* tetragonal NbAl3 (space group I4/mmm), point defect P_{i}, most favorable site, P coordination: 5 Al + 3 Nb, host Al off-lattice: r2SCAN minimum P-Al distance 2.15 Å, minimum P-Nb distance 2.60 Å, off-centre distance of phosphorus from the closest ideal aluminum site (vacated) 1.24 Å
* TiAlN2 (space group I41/amd), P trapped at a vacancy of N, P next to 3 Al and 3 Ti: r2SCAN minimum P-Al distance 2.19 Å, minimum P-Ti distance 2.24 Å, off-centre distance of phosphorus from the closest ideal nitrogen site (vacated) 0.03 Å